With r2SCAN+rVV10, we obtain for ordered Hg0.2Zn0.8Se [R3m] a bulk modulus of 64 GPa.